Within PBE0-D3(BJ) on r2SCAN+rVV10 geometries, the reaction Si-N + H2 → Si-H + H-N of one molecule with one Si-N bond in amorphous phase of Hf2Si2O5N2 (minimum encountered when sampling such bonds) (remark: the same calculation in r2SCAN+rVV10 missed its lab check on reaction energies; a learned potential made the glass; the search is unsure in glasses with a metal) is found to have a reaction energy relative to the gas-phase molecule and the pristine glass (negative = exothermic) of -1.36 eV.
Within PBEsol on r2SCAN geometries, an isolated Ir atom dissolved in a-SiOₓ of composition x = 1.5 (defect charge +3, E_F at mid-gap, mean over cells (lowest-energy site in each)) (remark: not checked against measurements; the glass is a bond-switching model) is found to have a solution energy referenced to bulk Ir of 6.56 eV and a solution energy relative to a free iridium atom of -1.81 eV.
Substitutional Hf on the Al site neighboring substitutional Ge on the Al site (HfAl–GeAl) in aluminum nitride (charge 0, atom: N with 3 Al at 1.80 to 2.00 Å and 1 Hf at 2.00 Å, 2.0 Å from the defect) was studied in HSE06 ΔSCF on r2SCAN geometries (remark: such values missed their lab check), where its N 1s core-electron binding energy shift (ΔCEBE) relative to the pristine lattice equals -1.45 eV.
Within r2SCAN+rVV10, the band of the antisymmetric W-C stretch of C bonded to O and W (one mode per cell) at the reacting site after the step W(CO)6 → W(CO)5* + CO* on pristine Ru(0001) slab (1.0 nm² supercell) (remark: not checked against measurements; the product may have lower forms) is found to have a per-cell infrared absorption intensity for light polarized normal to the surface of 0.2 km/mol.
Within RPBE//r2SCAN+rVV10, the etch step (*O)SiF3 + HF(g) + H2O(g) → *OH + H2O(g) + SiF4(g) (HF breaking the last Si-O back bond, with H2O as the proton's relay; once the site has reacted with 2 HF) on low quartz SiO2(10-10) with 7.6 vicinal silanols per square nanometre (1.31 nm² supercell) (remark: not checked against measurements) is found to have a co-adsorption energy of the two reactant molecules (negative if bound) of -0.55 eV, a ΔE (separated reactants → separated products) of -0.77 eV, a reaction energy from separated reactants to separated products at the most favorable site found of -0.85 eV, a reaction energy from separated reactants to adsorbed products of -0.36 eV and a ΔE for desorbing both volatile reaction products of -0.41 eV.
A Zn atom (bonded to 5 O; 2.47 Å from the defect) at interstitial H (charge +1; as a hydroxyl; nearest metals Zn at 2.4 Å, Zn at 2.4 Å, Zn at 2.5 Å, In at 2.8 Å and Ga at 2.8 Å) in amorphous In-Ga-Zn oxide (In:Ga:Zn = 1:3:6) was studied in DFT-r2SCAN (remark: not checked against measurements; a learned potential made the glass; includes a lasting rearrangement of the glass; without the cell's charged background, about 0.2 eV higher per unit of positive charge; with the core hole its sign may differ), where its ΔE_B(Zn 1s, initial state) with respect to the pristine-film Zn average equals 0.21 eV and its Zn 1s BE shift (initial state only, same atom, defective minus pristine) equals 0.31 eV.
Within ωB97X-D3(BJ), the gas-phase silylation Co(Me-amd)2 + SiH4 → Co(Me-amd)(SiH3) + HMe-amd (HMe-amd: N,N'-dimethylacetamidine, Me-amd: N,N'-dimethylacetamidinate) is found to have a TS entropy relative to separated reactants at 298 K and 1 bar, quartet path of -122.9 J/(mol K) and a ZPVE correction to ΔH‡ (quartet path, separated-reactant reference) of -1.3 kJ mol⁻¹.
Within PBEsol ΔSCF on HSE06 geometries, a Si atom (bonded to 4 N at 1.65 to 1.86 Å; 3.3 Å from the defect's centre; 5.1 Å into the amorphous Si3N4 from the interface at the metal face (0001) of Al0.25Ga0.75N) at interstitial H (charge +1; 4.7 Å into the amorphous Si3N4 from the interface at the N face (000-1) of Al0.25Ga0.75N) in a stack of Si3N4/Al0.25Ga0.75N stack with interfaces on the polar Al0.25Ga0.75N faces (remark: atoms' shifts narrowly missed their lab check; one small model of the interface; the frozen core made Si's shifts 12% too large in test molecules) is found to have a Si 2p CLS vs. mean BE inside defect-free a-Si3N4 of 0.62 eV, a Si 2p ΔBE (initial-state part, ref. mean BE inside a-Si3N4 without the defect) of 0.72 eV and a final-state shift ΔE_FS(Si 2p) vs. the mean line inside a-Si3N4 without the defect of -0.10 eV.